formula; space group; case; theory; remark; result
SrO2; Cmcm; -; MGGAC; -; computed direct band gap 3.723 eV
KNa2VO4; I-42m, tetragonal; external pressure of 7.5 GPa; PET-MAD-S 1.6 (machine-learned potential); without LO-TO splitting; ω_max(Γ) 858 cm-1
AlCrO2Cl2; Pmm2, orthorhombic; -; rVV10; doubtful; hole effective mass mh* harmonically averaged over directions 1.109 m_0
Ag3AlGa2O6; C2/m, monoclinic; uniaxial strain ∥ [001]: +1%; DD-r2SCANH; -; computed electronic band gap 2.79 eV
Ti3GaB; Cmcm, orthorhombic; -; HSE; -; bulk elastic modulus 140 GPa
AgBrCl; P2_1/m, monoclinic; -; rev-vdW-DF2; doubtful: it includes the strain energy of another functional's geometry; E_f -0.47 eV per atom
AgScTe2; P-4m2, tetragonal; -; GGA-PBEsol; -; E_f -0.58 eV per atom
Pt2Se2ClF3; P1, triclinic; at the lattice parameters of Pt2Te2ClF3; DD-r2SCANH; -; computed electronic band gap 2.95 eV
AsScSeTe2; R-3m, rhombohedral; -; r2SCAN+rVV10+SOC; doubtful: it includes the strain energy of another functional's geometry; E_f -0.78 eV per atom
Ta2RhCo; P4/mmm, tetragonal; -; LDA; -; density of states N(E) averaged over approximately EF ± 0.2 eV 0.873 states/eV per atom
HfZrSnS6; R3; -; HSE06+D3(BJ); without LO-TO splitting; ω_max(Γ) 344 cm-1
SnPb3S2Se2; Cm, monoclinic; -; r²SCAN; doubtful; hole effective mass mh* harmonically averaged over directions 0.183 m_0
RbKS6; C2/m; -; r²SCAN; -; atomic volume 28.5 Å^3/atom
TaPd; P4/mmm; -; HSE; -; "stiffness matrix element C13 151.6 GPa; stiffness matrix element C33 363.4 GPa; stiffness matrix element C44 120.5 GPa; ν (Hill average) 0.347; longitudinal sound speed in the polycrystalline material 4.655 km/s; S-wave velocity of the polycrystalline material 2.252 km/s"
CdGa2Se2Te2; C2, monoclinic; at the lattice parameters of MgGa2Se2Te2; r²SCAN; without LO-TO splitting; ω_max(Γ) 237 cm-1
CrB-type scandium monosilicide; -; -; LDA; -; lowest zone-centre optic mode frequency (negative when imaginary) 190.1 cm-1